First-principles data

## VNbS2Se2, 2D form
GGA-PBE results
remark: doubtful: the cell and its end members may not have kept one structure
mixing enthalpy ΔH_mix with respect to VSSe and NbSSe in the same 2D structure: 3.901 meV/atom